Simulation summary

At the HSE06 level, BaRhPdSb<sub>2</sub>(100) (P4/nmm) (7.0 Å film) (remark: doubtful: it includes the strain energy of another functional's geometry) shows a surface energy per unit area of 0.8 J m-2.
According to LDA, the (100) surface of V3C (Pmmn) (6.2 Å film) (remark: doubtful: it includes the strain energy of another functional's geometry) has a surface energy per unit area of 3.1 J m-2.
According to PBEsol, MnCo<sub>3</sub>(0001) (R-3m) (9.9 Å film) (remark: doubtful: the cells may be in different spin or electronic states, so their differences needn't come from the stated change) has a surface energy per unit area of 3.0 J m-2.
At the LDA level, the (010) surface of SrZn2F6 (C2/m) (8.0 Å film) shows a surface energy per unit area of 0.7 J m-2.